crystal & space group & system & method & remark & result & expt. \\
\hline
stannous oxide (SnO) & Pmn2$_1$ & freestanding sheet, 4 layers thick & HSEsol & - & ionization energy 5.6 eV & SnO (P4/nmm): ionisation energy 4.65 eV (film, p-type, measured in air, photoelectron spectroscopy in air) \\
strontium indium aluminum antimonide (SrInAl$_2$Sb) & P3m1 & (11-20) surface, 4.5 Å thick layer & PBEsol & - & average nearest-neighbor distance 2.821 Å; slab thickness between the outermost nuclei 3.217 Å; minimum interatomic distance 2.690 Å & - \\
TiNb2TaAl8 & Cm & - & PBE & doubtful: it includes the strain energy of another functional's geometry & energy of mixing ΔE$_{mix}$ (reference states: Ti$_3$TaAl$_8$ and Nb$_3$TaAl$_8$, both in space group Cm) -1.996 meV per atom & - \\
HfNbCN & P3m1 & W substituting for Nb, 25% W & MS2 & doubtful & density of states N(E) averaged over approximately E$_F$ ± 0.4 eV 0.266 states/eV per atom & - \\
TaP & I41md & - & PBEsol & - & cell parameter a 3.313 Å; c 11.30 Å; mass density 11.35 g/cm^3; average nearest-neighbor distance 2.512 Å; minimum interatomic distance 2.512 Å & a = 3.319, c = 11.341 Å (NbAs type), density 10.9 g/cm³ (NbAs type) \\
Ga3AlAs4 & Cm & (010) surface, 6.1 Å film & PBE+D3(BJ) & - & calculated direct gap E$_g$,dir 0.617 eV & Ga0.75Al0.25As (alloy, F-43m): band gap 1.81 eV (film, 300 K, direct, reflectivity) \\
Hf$_4$S$_3$Se$_5$ & Cm & - & HSE06@PBE & - & calculated direct gap E$_g$,dir 1.162 eV & - \\
NiFe intermetallic & P4mm & (110) surface, 7.1 Å thick layer & EAM (force field) & - & γ$_{surf}$ 1.7 J/m² & - \\
SiGe & Pm & neutral Ge vacancy (site 3 of 4), 32-atom cell, Ge-rich & optB88-vdW & doubtful: it includes the strain energy of another functional's geometry & defect formation energy 2.2 eV & - \\
alumotantite (aluminium tantalate) & - & (010) surface, 11.4 Å thick layer & PBE & - & electron affinity (EA) 3.6 eV & - \\
HZO (HfZrO$_4$) & Cmmm & (100) surface, 10.4 Å thick layer & MACE-MPA-0 (machine-learned potential) & - & γ$_{surf}$ 1.0 J/m² & - \\
SnSi3 & P1 & P substituting for Si (site 9 of 9), 1 in 18 & PBE & - & density of states N(E) averaged over approximately E$_F$ ± 0.4 eV 0.182 states/eV per atom & - \\